Calculations on a-Al2O3 with a crystalline CrIr metal gate with r2SCAN with HSE06 band edges (remark: a learned potential made the glass; doubtful) yield a hole barrier of 3.731 eV.
With r2SCAN+rVV10, we obtain for the hexagonal BN(0001)/W(111) [Im-3m] interface (remark: this method missed its lab check) a static permittivity of the film along the normal of 3.25.
Calculations on the Pd(110)/SnS2 monolayer contact with r2SCAN+rVV10 with HSE06 band edges (remark: this method failed a lab check: a barrier's change between two contacts, against spectra) yield an electron barrier of 0.39 eV and a hole barrier of 2.073 eV.
Calculations on W(110) on CrB-structured NbB(111) with r2SCAN+rVV10 yield a work of separation of 5.20 J/m², a work of adhesion (at most twice the metal's surface energy) of 5.20 J/m², a contact angle of 71 degrees and a spacing of 1.86 Å.
Calculations on a-HfO2 with a largely disordered AlCa metal gate, interfacial oxygen 7 nm⁻² with r2SCAN with HSE06 band edges (remark: a learned potential made the glass; doubtful) yield a hole barrier of 4.626 eV.
Calculations on Pnma Ru4Si3(010) on P-3c1 Mg4Nb2O9(0001) with r2SCAN+rVV10 with HSE06 band edges (remark: this method failed a lab check: a barrier's change between two metals on one substrate) yield an electron barrier of 2.46 eV and a hole barrier of 2.78 eV.
With DFT (r2SCAN), we obtain for the interface between MgCu2 and AlN(10-10) an interface energy of 1.79 J/m².
Calculations on the SiC(100) [F-43m]/orthorhombic Sr3GeO(010) interface with r2SCAN+rVV10 yield a work of separation of 2.33 J/m², a shortest distance across of 1.60 Å and an interface dipole of 3.40 eV.
With r2SCAN+rVV10, we obtain for I41/amd YSi2(001) on P63mc ZnS(10-10) [4H polytype] (remark: this method failed a lab check: work of separation) a work of separation of 0.74 J/m².
Calculations on the orthorhombic SrCaSi(001)/trigonal HfS2(0001) heterojunction with r2SCAN+rVV10 with HSE06 band edges yield a valence offset (film less substrate) of 1.38 eV and a conduction offset (film less substrate) of 0.37 eV.
With r2SCAN with HSE06 band edges, we obtain for the interface between Y2Au and α-Ga2O3(0001) (remark: this method failed its lab check) an electron barrier of 0.06 eV and a hole barrier of 4.56 eV.
Calculations on the interface of AlxGa1−xAs (x = 0.9375) with Si1−xGex (x = 0.9375) on a (110) Si0.0625Ge0.9375 substrate with HSE06 with spin–orbit coupling (remark: this method failed a lab check: barrier for electrons) yield an electron barrier from the first layer into the second of -0.013 eV.
With r2SCAN+rVV10, we obtain for the orthorhombic Ni3B(001)/monoclinic V2O5(001) interface (remark: this method failed a lab check: work of separation) a work of separation of 1.47 J/m².
Calculations on the orthorhombic Sr2Ta2O7(010)/monoclinic As2Te3(001) interface with r2SCAN+rVV10 yield a work of separation of 0.34 J/m², a shortest distance across of 2.79 Å and an interface dipole of 0.35 eV.
With a dielectric-dependent hybrid with spin–orbit coupling, we obtain for β-Al0.5In0.25Ga1.25O3/β-Al0.25Ga1.75O3 on β-Al0.5In0.25Ga1.25O3(001) (remark: this method failed a lab check: barrier for holes) a hole barrier from the first layer into the second of 0.064 eV.
With DFT (r2SCAN), we obtain for the interface between ScRh and Si(111) an interface energy of 0.24 J/m².